1. monoclinic P21/c Hf0.5Zr0.5O2 with 6.25% cation-site La doping and 1.56% of O sites vacant for charge compensation, in-plane lattice fixed to the polar phase's (111) plane at 0% biaxial strain, most stable orientation of this phase, one Hf15Zr15La2O63 special quasirandom structure: r2SCAN+rVV10 (remark: the monoclinic phase is strongly distorted) mean Bader charge of La 2.12 e, mean Bader charge of Hf 2.71 e, mean Bader charge of Zr 2.67 e, mean Bader charge of O -1.35 e
2. polar orthorhombic HfO2 (space group 29) with a cation-site Ti fraction of 12.5%, fully relaxed Hf28Ti4O64 supercell, one special quasi-random structure: r2SCAN (remark: not checked against measurements) Hill bulk modulus 164 GPa, Hill shear modulus 106 GPa
3. Cu (Fm-3m, cubic), Zn_Cu + N_i defect complex, 108-site cell, d_pair = 4.02 Å, 1 host neighbor in common, CN(N–Cu) = 6: r2SCAN change in the relaxation volume on pairing -0.2 Å³, largest displacement of a host atom 0.13 Å, Bader charge of Zn 0.28 e, shortest Zn-Cu distance 2.48 Å, displacement of Zn off the lattice site 0.03 Å, Bader charge of N -1.21 e
4. Ag at the (11-21)[1-100] symmetric tilt grain boundary in hcp Ru, substituting on the most open Ru site, one solute atom per 0.84 nm²: r2SCAN (remark: this method missed its lab check) segregation energy from a substitutional site in bulk Ru (negative if bound) -0.48 eV
5. reaction W((CH3)3CN)* + O* → W(CH3C(CH2)(CH3)N)* + OH* on W(110): RPBE//rev-vdW-DF2 (remark: this method puts whole depositions too far uphill; a bond is so stretched that an adsorbate may be little more than its pieces; a ligand is bound by another atom than usual) reaction energy (each species adsorbed separately) 1.13 eV
6. I_N defect in a freestanding h-BN monolayer: HSE06 (remark: a lower bound, as the guest's own compounds aren't counted; not checked against measurements) formation energy when neutral (B-rich, with I from solid I) 3.29 eV, formation energy when neutral (N-rich, with I from solid I) 5.96 eV
7. bare anatase TiO2(001): r2SCAN+rVV10 (remark: the real surface's reconstruction is left out; a thin slab's edges, which may be those of its other face) valence band maximum relative to the vacuum level -6.82 eV, conduction band minimum relative to the vacuum level -4.43 eV
8. EtSH adsorbed on bare NiSi(010), in the setting Pnma, whose b is the shortest axis, non-dissociative adsorption, θ = 0.89 nm⁻²: vdW-DF2 (remark: not checked against measurements; the thin slab distorts; the surface is metastable, as it has a lower form; at best metastable, as a reacted form is lower in r2SCAN+rVV10) adsorption energy (negative if bound) -0.60 eV
9. self-trapped holes (a peroxide at charge +2) in amorphous In-Ga-Zn oxide (In:Ga:Zn = 4:1:1), Fermi level at the conduction band minimum, against the perfect film: HSE06 (remark: a learned potential made the glass; not checked against measurements, and a related check on crystals missed) standard deviation over sites at the top of the valence band of the formation energy (charge +2) 0.16 eV
10. Cl segregant at the O-terminated Rh(111)/SiO2(0001) coincidence interface (SiO2 as α-quartz), on the most strongly compressed Rh site, 0.81 nm²/solute, 13:4 matched surface cells, rotated 13.9°, SiO2 strained by -1.5%/-1.5%: r2SCAN (remark: not checked against measurements; an idealized interface, with no sites tried inside the SiO2; a lower, rearranged form isn't counted) segregation energy from a substitutional site in bulk Rh (negative if bound) -1.44 eV
11. monolayer of GeSe isostructural with SnS, at +4% strain along the armchair axis with the other axis held, in a form with the cell's two metals shifted opposite ways, on the polar form's lattice: r2SCAN+rVV10 (remark: not checked against measurements) energy relative to the polar form 233.34 meV per 4-atom cell
12. vacuum-separated Hf0.5Zr0.5O2 (011) slab containing 8 cation planes and constructed from the non-centrosymmetric orthorhombic structure (space group Pca2_1), polar axis along c, alternating Hf and Zr planes, 4 H2O adsorbed per 37 Å² surface cell on each side: r2SCAN+rVV10 (remark: not checked against measurements) mean bond length of O bound to 3 cations (at the polarization's positive face) 2.08 Å, mean Bader charge of O bound to 3 cations (at the polarization's positive face) -1.31 e, mean bond length of OH bound to 1 cation (at the polarization's positive face) 2.11 Å, mean Bader charge of OH bound to 1 cation (at the polarization's positive face) -0.69 e, mean bond length of OH bound to 2 cations (at the polarization's positive face) 2.17 Å, mean Bader charge of OH bound to 2 cations (at the polarization's positive face) -0.71 e